DFT results

formula; case; method; remark; E_seg at the most stable segregation site, relative to a substitutional site in bulk CuAl2 (negative if bound) [eV]
W_Cu substitutional defect at the Σ5 (310)[001] symmetric tilt GB in CuAl2 (θ); Γ = 1/0.91 atoms/nm²; r²SCAN; "not checked against measurements; the solute relaxes over 1 Å off that site"; -0.30